Fe2CoNi (P4/mmm) by DFT (PBEsol) -> volume 10.8 Å^3/atom